Calculations on an O atom (in a molecule with no bond to the surface; bonded to C; accepting 2 H bonds from O) of intact adsorbed MeCHO on silanol-terminated SiO$_2$ (α-cristobalite, (101) face) with 4.9 single ≡Si–OH sites per nm² (θ = 0.61 nm⁻²) with r²SCAN on r²SCAN+rVV10 geometries (remark: at best metastable, as a reacted form is lower) yield a Bader atomic charge q(O) in the electronic ground state of -1.19 e.
Calculations on a surface O atom (bonded to 2 H and Hf; donating an H bond to O; 0.1 Å above the adsorbate-free surface's top heavy atom) beside reacted HCl (split into Cl (on Hf) and H (on O)) on surface-hydroxylated m-HfO$_2$($\bar{1}$11) (2.3 OH_t and 2.3 OH_br per nm²) (θ = 0.76 nm⁻²) with r²SCAN on r²SCAN+rVV10 geometries (remark: other products may be lower) yield a Bader atomic charge q(O) in the electronic ground state of -1.33 e and a Q$_{Bader}$ of O (final state, incl. core-hole charge) of -0.86 e.
With r²SCAN on r²SCAN+rVV10 geometries, we obtain for a surface O atom (bonded to H and 3 Al; 0.1 Å below the adsorbate-free surface's top heavy atom) beside reacted HI (split into I (on Al) and H (on O)) on bare α-Al2O3(0001) (coverage 0.73 per nm²) (remark: other products may be lower) a Bader atomic charge q(O) in the electronic ground state of -1.53 e and a Q$_{Bader}$ of O (final state, incl. core-hole charge) of -0.97 e.